Computed values

reaction Al(acac)(CH3)* → Al(CH3)* + acac* on Mo(110), acac: acetylacetonate by optB88-vdW//rev-vdW-DF2 (remark: this method puts whole depositions too far uphill) -> energy change of the surface reaction, each species adsorbed on its own 0.31 eV
Si(111), with one H on each top Si atom, etch step (*Si)GeCl3 + H(g) → *Si• + GeHCl3(g) (H• breaking the last Ge-Si back bond, from the Ge side), 1.15 nm² cell by HSE06-D3(BJ)//r2SCAN+rVV10 with a ωB97M-V cluster correction (remark: not checked against measurements; its electronic state is in doubt) -> ΔE from separated reactants to adsorbed products, prior to desorption -0.79 eV, reaction energy of the product desorption step 0.43 eV
NH₃* → NH₂* + H* on EtCp-precovered Ru(0001) (1.9 EtCp/nm²), 1.59 nm² cell by rev-vdW-DF2 (remark: not checked against measurements) -> energy change of the surface reaction, each species adsorbed on its own -0.33 eV
clean (110) facet of W, reaction Mo(cht)(CO)3 → C10H7MoO3* + H* (by C-H scission; Mo(cht)(CO)3 = tricarbonyl(cycloheptatriene)molybdenum), 1.13 nm² cell by optB88-vdW//r2SCAN+rVV10 (remark: not checked against measurements) -> reaction energy to the adsorbed products relative to the separated reactants (annealed surface) -5.76 eV
a-SiO₂ slab with 4.1 surface OH per nm², reaction O-[C6H15Si]* + HfCp(NMe2)3 → O-Hf(C5H5)(NMe2)2* + [C6H15Si]NMe2 (HfCp(NMe2)3 = (cyclopentadienyl)tris(dimethylamido)hafnium) at a full inhibitor layer of butyl(dimethylamino)dimethylsilane (bound by SiMe2(nBu)(NMe2) + H* → SiC6H15* + C2H7N; 2.1 per nm²), less one molecule per cell,, 1.45 nm² cell by HSE06-D3(BJ)//r2SCAN+rVV10 (remark: not checked against measurements; one patch of a glass that a learned potential made; the separated products may be too high; the slab has a lower form) -> overall reaction energy, separated reactants to separated products -0.51 eV
bare Cu(111), reaction toluidine → C7H8N* + H* (by N-H scission; toluidine = p-toluidine), 0.88 nm² cell by r2SCAN+rVV10 (remark: not checked against measurements) -> reaction energy to the adsorbed products relative to the separated reactants (annealed surface) -0.94 eV
Mo native oxide, modeled as a-MoO₃ with 4.1 OH/nm², reaction [C4H9S]* + MoCl5 → Cl* + [C4H9S]MoCl4 at a full inhibitor layer of butanethiol (bound by BuSH + OH* → C4H9S* + H2O; 4.1 per nm²), 1.46 nm² cell by rev-vdW-DF2//r2SCAN+rVV10 (remark: not checked against measurements; one patch of a glass that a learned potential made) -> overall reaction energy, separated reactants to separated products -0.26 eV
bare C54-TiSi₂(001) slab, reaction Mo(CO)6 → Mo(CO)5* + CO* (with further changes of bonds), 1.57 nm² cell by RPBE//r2SCAN+rVV10 (remark: not checked against measurements; other bonds change too; the slab has a lower form) -> reaction energy to the adsorbed products, relative to the separated reactants -0.89 eV
the reaction Ti(CH3NCH2)(N(CH3)2)3* → Ti(N(CH3)2)3* + CH3NCH2* on Al-terminated γ-TiAl(110) by RPBE//rev-vdW-DF2 (remark: this method puts whole depositions too far uphill) -> energy change of the surface reaction, each species adsorbed on its own -1.05 eV
a-Al₂O₃ slab with 7.2 surface OH per nm², reaction [C2H5O]* + MoCl5 → Cl* + [C2H5O]MoCl4 at a full inhibitor layer of ethanol (bound by EtOH + OH* → C2H5O* + H2O; 5.4 per nm²), less one molecule per cell,, 1.11 nm² cell by HSE06-D3(BJ)//r2SCAN+rVV10 (remark: not checked against measurements; one patch of a glass that a learned potential made; the slab has a lower form) -> overall reaction energy, separated reactants to separated products 0.14 eV
Ir(CH₂CHCH₂)₂* dissociation to Ir(CH₂CHCH₂)(CH₂CHCH)* + H* at the (111) surface of iridium by rev-vdW-DF2 (remark: this method puts whole depositions too far uphill) -> energy change of the surface reaction, each species adsorbed on its own -0.34 eV
SiHCl₂(a) → SiCl₂(a) + H(a) on the Si-terminated (112) face of the tetragonal polymorph of MoSi₂ by rev-vdW-DF2 (remark: not checked against measurements) -> energy change of the surface reaction, each species adsorbed on its own -0.25 eV
reaction Al(C2H5)2(acac)* → Al(C2H5)2* + acac* on Al-terminated θ-CuAl2(001), acac: acetylacetonate by RPBE//rev-vdW-DF2 (remark: this method puts whole depositions too far uphill; the surface itself rearranges) -> energy change of the surface reaction, each species adsorbed on its own 0.44 eV
the reaction RhCl3* + B* → RhCl2* + BCl* on Rh(111) by optB88-vdW//rev-vdW-DF2 (remark: this method puts whole depositions too far uphill) -> energy change of the surface reaction, each species adsorbed on its own -0.56 eV
SiH₃CH₃(ads) → SiH₂CH₃(ads) + H(ads) on CoSi(100) with mixed Co/Si termination by r2SCAN+rVV10//rev-vdW-DF2 (remark: not checked against measurements; the slab's lower magnetic state isn't used) -> energy change of the surface reaction, each species adsorbed on its own -0.32 eV
Co(0001) with 1.2 I per nm² on its terrace, etch step *CoI + *I → CoI2(g) (the Co is an adatom, and takes I from the terrace), 0.84 nm² cell by r2SCAN+rVV10 (remark: not checked against measurements) -> ΔE_rxn (to adsorbed products) 0.02 eV, reaction energy to the adsorbed product in its lowest form found -0.07 eV